Computed values

In5S8 (F-43m, cubic) by HSE06 → theoretical gap of one spin 1.80 eV
Sr3Pt3Zn8 (Immm) by r2SCAN → volume 20.6 Å³ per atom